Calculations on the nearest metal to an H on metal at an O vacancy holding one H (charge -1; with two electrons trapped on metals) in a-InGaZnO (In:Ga:Zn = 1:4:1) with LAK ΔSCF on r²SCAN geometries (remark: not checked against measurements; a learned potential made the glass; some sites may ionize in a larger cell; some sites include a lasting rearrangement of the glass; most sites are probably less stable than at charge +1) yield a dispersion (1 s.d.) of gallium 2p core-level shifts among the 6 such sites occupied by gallium of 0.32 eV.
With ωB97M-V/SMD//B3LYP-D4, we obtain for aqueous-phase scission of the silicon–oxygen bond in Si(OSiH3)3-OSiH3 (a molecular model for SiO2) by H3PO4 (3 further explicit waters, etchant at 1 mol/L, associative path) (remark: this method missed its lab check; the change with temperature is unreliable) a Δ‡G at 80 °C (greatest increase from the reactants or any preceding local minimum) of 90.7 kJ/mol, a lg(k/s⁻¹) per bond from Eyring theory at 80 °C and c(etchant) = 1 mol/L of -0.5, a Δ‡G at 160 °C (greatest increase from the reactants or any preceding local minimum) of 111.1 kJ/mol and a lg(k/s⁻¹) per bond from Eyring theory at 160 °C and c(etchant) = 1 mol/L of -0.4.
Calculations on CH3OH adsorbed on Si-terminated C54-TiSi2(111) with rev-vdW-DF2 yield a d(O_ads–Ti_surf), shortest of 2.36 Å, an adsorbate C–H bond length of 1.10 Å, an adsorbate C–O bond length of 1.45 Å and an adsorbate O–H bond length of 0.98 Å.
With PBEsol ΔSCF on r²SCAN+rVV10 geometries, we obtain for a surface Hf atom (bonded to 6 O, and to F of the adsorbate; 0.9 Å below the adsorbate-free surface's top heavy atom; one of 3 alike) beside reacted F2 (split into 2 × F (on Hf)) on clean m-HfO2(-111) (coverage 0.76 per nm²) (remark: its lab check passed, but had no case like this; its calibration, in a metal, may not carry over; other products may be lower; less sure for a transition metal in a compound) a BE(Hf 4f7/2) relative to E_vac of the surface prior to adsorption (single-line experimental calibration) of 21.25 eV.
Calculations on single Na atom on freestanding 1H-MoSe2 monolayer with an Se divacancy formed by removing the top and bottom Se atoms of one column (where it lands, in a periodic sheet of 79 atoms) with HSE06+rVV10 on r²SCAN+rVV10 geometries yield a HOMO energy referenced to vacuum at the atom-bearing face of -4.93 eV and a LUMO energy relative to the vacuum level on the atom's side of -3.77 eV.
Calculations on Ru(0001) with a top layer of composition Ru0.75W0.25 with PBEsol (remark: the added element's arrangement is assumed) yield a workfunction of 5.20 eV.
Calculations on an O atom (bonded to 2 Si at 1.62 Å with an angle of 132°; 3.2 Å from the defect's centre; 4.8 Å into the amorphous SiO2 from the interface) at interstitial H (charge -1; 3.8 Å into the amorphous SiO2 from the interface) in a stack of SiO2 on Si(001) (model 2) with HSE06 (remark: one small model of the interface) yield a q_O (IAO, ground state) of -0.92 e.
Calculations on the formation of MoN(CO)2* and CO* from MoN(CO)3* on the Mo/N-terminated (001) facet of β-phase Mo2N with harmonic transition-state theory on optB88-vdW//rev-vdW-DF2 (remark: the same calculation in rev-vdW-DF2 missed its lab check on barriers; no saddle, and the path may rise further) yield a log10(kf/s⁻¹) at 200 °C of 7.8, a log10(kf/s⁻¹) at 300 °C of 8.6, a log10(kf/s⁻¹) at 400 °C of 9.3 and a log10 of the backward rate constant in site⁻¹ s⁻¹ at 300 °C and unit coverages of 6.1.